Simulation summary

rev-vdW-DF2 predicts that Li<sub>3</sub>ScMo<sub>2</sub>Rh<sub>6</sub> [Immm] has a magnetization M of 0.00 Bohr magnetons per atom.